Simulation summary

1. ordered RbMg0.5Cd0.5F3 [Fm-3m]: PBEsol+D3 polycrystalline Poisson's ratio ν (Hill average) 0.288, longitudinal sound velocity vl (polycrystalline) 4.919 km s⁻¹, polycrystalline transverse sound velocity 2.684 km s⁻¹, Debye temperature from elastic wave velocities 361.9 K
2. PbTe2 [Pa-3]: DFT-r2SCAN polycrystalline Poisson's ratio ν (Hill average) 0.395, longitudinal sound velocity vl (polycrystalline) 2.534 km s⁻¹, polycrystalline transverse sound velocity 1.056 km s⁻¹, Debye temperature from elastic wave velocities 105.2 K
3. Ta3HfO8 [I4/mmm]: SevenNet-l3i5 (machine-learned potential) polycrystalline Poisson's ratio ν (Hill average) 0.436
4. YGaH6 [Fm-3m]: AM05 polycrystalline Poisson's ratio ν (Hill average) 0.301, longitudinal sound velocity vl (polycrystalline) 5.463 km s⁻¹, polycrystalline transverse sound velocity 2.914 km s⁻¹, Debye temperature from elastic wave velocities 397.8 K
5. MgZr3N4 [Pm-3m]: DFT-PBEsol polycrystalline Poisson's ratio ν (Hill average) 0.215, longitudinal sound velocity vl (polycrystalline) 8.643 km s⁻¹, polycrystalline transverse sound velocity 5.205 km s⁻¹, Debye temperature from elastic wave velocities 759.7 K
6. VRuCoNi [Pmmm]: DFT-r2SCAN (remark: doubtful) polycrystalline Poisson's ratio ν (Hill average) 0.270, longitudinal sound velocity vl (polycrystalline) 6.384 km s⁻¹, polycrystalline transverse sound velocity 3.583 km s⁻¹, Debye temperature from elastic wave velocities 519.7 K
7. SrTiIrAl [F-43m]: vdW-DF-cx polycrystalline Poisson's ratio ν (Hill average) 0.454
8. V3CuN [Pm-3m]: DFT (LDA) polycrystalline Poisson's ratio ν (Hill average) 0.322, longitudinal sound velocity vl (polycrystalline) 7.521 km s⁻¹, polycrystalline transverse sound velocity 3.856 km s⁻¹, Debye temperature from elastic wave velocities 575.7 K